(101̄0)-oriented hexagonal Y₃CuSiS₇ surface (#173) by r²SCAN → ionization potential 5.8 eV
(011)-oriented monoclinic RbAlI₃ surface (#14) by r2SCAN+rVV10 → ionization potential 5.4 eV
(011)-oriented orthorhombic BaCa₂RuO₅ surface (#71) by r²SCAN → ionization potential 1.8 eV
(001)-oriented orthorhombic TlHgAsS₃ surface (#64) by r2SCAN+rVV10 → ionization potential 4.8 eV